Computed values

Task: estimate the r2SCAN+rVV10 result for Hf(OiPr)4 adsorbed on dried amorphous SiO2, with strained, exposed Si and 1.4 free OH per nm² (coverage 0.34 per nm², intact) (remark: this method missed its lab check; one small patch, and a learned potential made the glass; counts from the monomer, though the vapour can be largely dimers; the surface is metastable, as it has a lower form; at best metastable, as a reacted form is lower in r2SCAN+rVV10).
Answer: ΔE_ads (negative means binding) -3.53 eV

Task: estimate the RPBE-D3//r2SCAN+rVV10 result for GaMe3 adsorbed on bare α-Al2O3(0001) (coverage 0.73 per nm², intact) (remark: not checked against measurements; at best metastable, as a reacted form is lower in r2SCAN+rVV10).
Answer: ΔE_ads (negative means binding) -1.41 eV

Q: What does ωB97M-V//r2SCAN+rVV10 give for SiH4 on a Si(100)-(2×1) slab whose dimer atoms each carry one Cl (coverage 0.85 per nm², intact) (remark: not checked against measurements)?
A: The ΔE_ads (negative means binding) is -0.16 eV.

Task: estimate the RPBE-D3//r2SCAN+rVV10 result for OH adsorbed on amorphous HfO2 with 6.7 OH per nm² (coverage 0.84 per nm², intact) (remark: not checked against measurements; one small patch, and a learned potential made the glass).
Answer: ΔE_ads (negative means binding) -1.32 eV

Q: What does rev-vdW-DF2 give for AlH3(NMe3) adsorbed on bare Mo(110) (coverage 0.89 per nm², intact) (remark: the same calculation in r2SCAN+rVV10 missed its lab check; at best metastable, as a reacted form is lower in r2SCAN+rVV10)?
A: The ΔE_ads (negative means binding) is -3.55 eV.

Q: What does RPBE-D3//r2SCAN+rVV10 give for MoO2Cl2 on the hydroxylated (001) facet of anatase-phase TiO2 carrying 4.7 terminal OH groups per nm² (coverage 0.78 per nm², intact) (remark: not checked against measurements; distant slab atoms move, so it may depend on the cell's size; the real surface's reconstruction is left out)?
A: The ΔE_ads (negative means binding) is -0.74 eV.

Q: What does r2SCAN+rVV10 give for SiH(NMe2)3 adsorbed on Ru(0001), with a full layer of H in fcc hollows (coverage 0.99 per nm², intact) (remark: not checked against measurements)?
A: The ΔE_ads (negative means binding) is -0.78 eV.